| Crystal | Space group | Functional | Index of refraction at 589 nm for light polarized perpendicular to the c-axis | Real part of the refractive index for E ∥ c at 589 nm |
|---|---|---|---|---|
| potassium platinum iodide K2PtI6 | No. 128 | r2SCAN+rVV10 shifted to the HSE06 gap | 3.29 | 3.35 |